DFT results

| Formula | Space group | Functional | Density of states within about 0.2 eV of the Fermi level [states/eV per atom] |
|---|---|---|---|
| Ta2W2Mo | I4mm, #107 | v2-sregTM | 0.512 |